Simulation summary

Compound & Symmetry & Functional & Wavenumber of the lowest-lying optical phonon at the Brillouin zone centre (negative if imaginary) [cm-1] \\
\hline
Cd$_{12}$YGd$_3$ & P$\bar{6}$m2 & PET-OMat-S (machine-learned potential) & 40.64 \\
RuAsS & P2$_1$ & PET-OMat-S (machine-learned potential) & 131.2 \\
C$_{10}$CdMn$_2$O$_{10}$ & P$\bar{1}$ & rVV10 & 48.83 \\
TlIr$_2$Sc$_4$ & R$\bar{3}$m & PET-OMAD-S (machine-learned potential) & 79.60 \\